SrMn$_{2}$Bi$_{2}$ [I4/mmm, no. 139], at p = 0.5 GPa | optB86b-vdW | atomic volume 26.1 Å3/atom
Hf2RuPd [Fm-3m] | TM | mean density of states in a window of roughly ±0.2 eV centred on E$_{F}$ 0.726 states/eV per atom | average Fermi velocity 4.930 10⁵ m/s
K$_{3}$ZnF$_{6}$ [P$\bar{1}$, no. 2], under biaxial strain of -1.5% in the (001) plane | PBEsol (remark: without LO-TO splitting) | highest optical phonon frequency at Γ 442 cm-1
Cs$_{2}$MoOBr$_{5}$ [I4mm, no. 107], under biaxial strain of +3% in the (001) plane | HSE06 | length of lattice vector a 7.969 Å | unit-cell edge length c 10.60 Å | crystallographic density D$_{x}$ 3.836 g cm⁻³ | average nearest-neighbour interatomic distance 2.672 Å | shortest Cs nearest-neighbour distance 3.876 Å | first-shell Cs bond distance (max.) 4.064 Å
LaTaO$_{4}$ [Cmc2$_{1}$, no. 36], under uniaxial strain of +2% in the [010] direction | HSE06 | theoretical band gap 4.97 eV
MgCuTeF [P4/nmm, no. 129] | PBEsol | Hill-averaged shear modulus G$_{H}$ 12.66 GPa | polycrystalline Young's modulus (Hill) 35.88 GPa | C$_{11}$ 120.1 GPa | C$_{12}$ 48.40 GPa | C$_{13}$ 49.77 GPa
IrCu$_{7}$ [Fm$\bar{3}$m, no. 225] | vdW-DF-cx | mean density of states in a window of roughly ±0.2 eV centred on E$_{F}$ 0.454 states/eV per atom
FeSn$_{4}$ [I4/mmm, no. 139] | HSE06 | mean density of states in a window of roughly ±0.4 eV centred on E$_{F}$ 0.277 states/eV per atom | Γ-point frequency of the computational cell's topmost phonon branch 238.6 cm-1
SbAlB2P4 [Pm] | r²SCAN+SOC | mean density of states in a window of roughly ±0.2 eV centred on E$_{F}$ 0.144 states/eV per atom
BeZn$_{4}$S$_{4}$Te [R3m, no. 160] | PET-MAD-S 1.6 (machine-learned potential) (remark: without LO-TO splitting) | highest optical phonon frequency at Γ 610 cm-1
KCaP [P4/nmm] | PBEsol | softest optical mode frequency at q = 0 (negative if unstable) 52.07 cm-1 | ⟨ε$_{∞}$⟩ 5.537 | orientationally averaged refractive index in the long-wavelength limit 2.353
KNa$_{2}$Au$_{3}$BiSb [R3m, no. 160] | PET-OMat-S+D3(BJ) (machine-learned potential) | ΔH$_{f}$ -0.34 eV per atom